Simulation summary

With PBEsol, we obtain for MoSi in Pm-3m (wavelength: 633, thickness: 10) an a* (redness/greenness) of -4, a yellowness (b*) of 22, a C* (CIE L*C*h) of 23, a solar-weighted absorptance of a planar surface of 22 %, a visible light transmission (VLT) at 10 nm film thickness of 35 % and a width of the spectral range with hyperbolic behavior of 0.00 eV.
With r²SCAN+D4, we obtain for tungsten thiotetrachloride (WSCl4) in I4, tetragonal a ρ of 3.56 g/cm³ and a decomposition energy ΔEd (compound minus competing phases) of 17 meV/atom. When WSCl4 (P-1) is measured, the density is 3.76 g/cm³ (single crystal, X-ray density, X-ray diffraction).
Calculations on the strontium zinc molybdenum nitride Sr2ZnMoN4 in I-4, tetragonal with PBE yield a total magnetic moment per atom of 0.00 μB per atom.
Calculations on In2Sn17 in P-1 with r²SCAN+rVV10 yield a total magnetic moment per atom of 0.00 μB per atom.
Calculations on γ-cuprous bromide in F-43m, cubic with r2SCAN yield a calculated direct gap Eg^dir of 0.90 eV. Experiment gives CuBr (F-43m) a band gap of 3.05 eV (zinc blende, 298 K).
With r2SCAN, we obtain for Ca4Ga3Al3O13 in P-43n a dh of 0.0 pC/N, a maximum shear-mode piezoelectric charge coefficient of 8.0 pC/N and a max. thickness-shear k² of 3.6 %.
With r2SCAN, we obtain for the strontium gallium hafnium nitride Sr2GaHf2N5 in P3m1, trigonal an ε∞ (r2SCAN) of 7.73.
With r²SCAN+rVV10, we obtain for copper monosulfide (CuS) in P-6m2, hexagonal a formation enthalpy of -0.28 eV atom⁻¹. In experiments on CuS (P63/mmc), the formation enthalpy is -53.1 kJ/mol, or -0.275 eV/atom (298 K).
Calculations on the lanthanum iron nitride La3FeN4 in Pmmm, orthorhombic with HSE06 yield an Eg (HSE06) of 0.00 eV.
Calculations on aluminum monoxycarbide (Al2CO) in Pmc21, orthorhombic with HSE06 yield a calculated direct gap Eg^dir of 3.59 eV.
With r²SCAN+rVV10, we obtain for Sn2TeBr2 in P-3m1, trigonal a total magnetic moment per atom of 0.00 μB per atom.
With anisotropic Eliashberg theory in PBEsol, we obtain for intermetallic PdPt3 in P63/mmc, hexagonal a Tc obtained by solving the anisotropic Eliashberg equations of 2.3 K.
With r2SCAN, we obtain for the praseodymium bismuth oxide PrBiO3 in Pnma, orthorhombic an atomic volume of 16.9 A^3/atom.
With isotropic Eliashberg theory in PBEsol, we obtain for LuGa3 in Pm-3m a superconducting transition temperature from isotropic Eliashberg theory of 1.5 K. Measurements on it find a superconducting temperature of 2.3 K.
With PBEsol against the same structure, we obtain for AgReO4 in P3121 (compare: structure) a ΔE (PBEsol) with respect to the trial's reported lower-lying structure of 28 meV/atom.
Calculations on the cesium thallium hydride Cs2TlH2 in R-3m, rhombohedral with r2SCAN yield a ρ of 4.37 g/cm³, a decomposition energy ΔEd (compound minus competing phases) of 18 meV/atom, a cohesive energy per atom of 1.83 eV atom⁻¹ and a DOS(EF) of 0.04 per eV per atom.